With PBEsol on HSE06 geometries, we obtain for F on C's site next to P on C's site in 4H-SiC (P63mc) (4H polytype, charge +1, spin 1/2, on the quasi-cubic site of C and the quasi-cubic site of C, about C1 symmetry, nucleus: C with 4 Si at 1.87 to 1.89 Å, 4.98 Å from the atom with the most spin) a carbon-13 contact hyperfine coupling of 29.5 MHz, a b(¹³C) (where A∥ = a + 2b) of 2.47 MHz and a N↑ − N↓ in the atom's Voronoi cell of 0.028 electrons.